Computed values

We ran hybrid DFT (HSE06) on defect complex of N_O and F near the interface of amorphous HfO<sub>2</sub> on amorphous In<sub>2</sub>O<sub>3</sub> (z = 5.5 Å into amorphous In<sub>2</sub>O<sub>3</sub>, with z = 0 at interface 1) (remark: one site in one model; its depth differs with its charge; this method missed its lab check) and found that its isotropic HFCC (14N) of the atom with the largest spin population, charge state +5 is 134.2 MHz.